Calculated properties

- clean Ru(0001), reaction Ru(EtCp)2 → C14H17Ru* + H* (by C-H scission; Ru(EtCp)2 = bis(ethylcyclopentadienyl)ruthenium) at a full inhibitor layer of benzenethiol (bound by PhSH → C6H5* + S* + ½ H2; 1.9 per nm²), less one molecule per cell,, 1.57 nm² surface unit cell: r²SCAN+rVV10 (remark: an unconfirmed saddle; the inhibitors move aside, over an unknown barrier) atoms-in-molecules (AIM) charge of the reacting Ru atom at the transition state 0.11 e, atoms-in-molecules (AIM) charge of the reacting C atom at the transition state -0.27 e, atoms-in-molecules (AIM) charge of the reacting H atom at the transition state 0.02 e
- disordered RuO2 on Ru(0001) with an OH density of 3.8 nm⁻² (ruthenium native-oxide model), reaction MoCl5 → MoCl4* + Cl* at a full inhibitor layer of acetic acid (bound by AcOH + OH* → C2H3O2* + H2O; 3.8 per nm²), less one molecule per cell,, 1.57 nm² surface unit cell: r²SCAN+rVV10 (remark: one patch of a glass that a learned potential made; the reference layer relaxed to a lower form) atoms-in-molecules (AIM) charge of the reacting Ru atom at the transition state 1.56 e, atoms-in-molecules (AIM) charge of the reacting Mo atom at the transition state 2.18 e, atoms-in-molecules (AIM) charge of the reacting Cl atom at the transition state -0.44 e